At the hybrid DFT (HSE06) level, the fluorine-on-oxygen substitutional defect in InGaZnO4 (amorphous) (O site originally coordinated by Ga (2.02 Å) and three In (2.11, 2.16 and 2.29 Å)) (remark: a learned potential made the glass; not checked against measurements; one site in one model) shows a transition level below conduction band (+1/-1) of -1.44 eV.